[PBEsol] Ta2O5 (Cmmm, No. 65), -0.75% uniaxial strain parallel to [010]: longest distance from Ta to its first shell of neighbours = 2.180 Å, mean transverse strain = 0.212 %